DFT results

According to HISS, a regular Ge-O bond near the interface of HfO2 on Ge(001) (0.0 Å into the Ge from interface 1, the upper (001) face of Ge against HfO2, total charge 0, reaction: Ge-O + H2 → Ge-H + H-O) (remark: one path at one site in one model; the bonds that change differ from those named; an end point may not be fully relaxed; not checked against measurements) has a ΔETS vs. neutral site + H2(g) of 2.01 eV.